Simulation summary

compound & system & theory & remark & result \\
\hline
(2×2)-O_hcp/Ru(0001) at θ_O = 0.25 & Cl atom (in Cl3OW; bonded to W) of reacted WOCl4 (split into Cl3OW (on O and Ru) and Cl (on Ru)), coverage 0.99 per nm² & PBEsol ΔSCF on r²SCAN+rVV10 geometries & not checked against measurements; other products may be lower & Cl 2p3/2 CLS vs. W-bonded Cl in gas-phase WOCl$_{4}$ (WF of the adsorbate-free surface added) -2.73 eV \\
hydroxylated monoclinic HfO2(-111), with 2.3 terminal OH and 2.3 bridging OH per nm² & Cl atom (in ClMoO2; bonded to Mo) of the adsorbed product of the step O-H* + MoO2Cl2 → O-MoO2Cl* + HCl, coverage 0.76 per nm² & PBEsol ΔSCF on r²SCAN+rVV10 geometries & not checked against measurements; the product may have lower forms & Cl 2p3/2 core-level shift (CLS) from the line of Cl bound to Mo in gas-phase MoO$_{2}$Cl$_{2}$ -2.18 eV \\